Computed values

Formula; Symmetry; Theory; Absorption of a small sphere in water (400 to 700 nm) [μm²/μm³]; Absorption of a small sphere in water (700 to 1350 nm) [μm²/μm³]
hexagonal SrCu2Ga; P63/mmc; r2SCAN meta-GGA; 41; 3.8
rhombohedral ScCu4P2; R-3m; r2SCAN meta-GGA; 14; 4.0
orthorhombic Zr2Ni2Si3; Cmcm; r2SCAN meta-GGA; 13; 4.4
BaPd4Ga8; I4/mmm; r2SCAN meta-GGA; 16; 4.2
orthorhombic ScTi4N6; Cmcm; r2SCAN meta-GGA; 5.3; 8.0
T2-W5SiB2; -; r2SCAN meta-GGA; 18; 3.0
hexagonal Ti3S4; P63/m; r2SCAN meta-GGA; 25; 10
ZrZnGe2; P4/nmm; r2SCAN meta-GGA; 11; 3.8